[PBEsol on rescaled r2SCAN geometries] cubic molybdenum (space group Im-3m, No. 229), brittle cleavage along a (100) sheet of In solutes occupying Mo lattice sites, In areal density 2.52 nm⁻², i.e. 1 per 4 in-plane primitive cells, uncharged cell, interlayer spacing 1.58 Å at the cut (remark: the same calculation in r2SCAN missed its lab check; may be of another magnetic state): change in relaxed work of separation per In atom (bulk-to-surface segregation energy, negative if embrittling) = -3.01 eV, relative change in relaxed work of separation with respect to the pure crystal = -17.4 %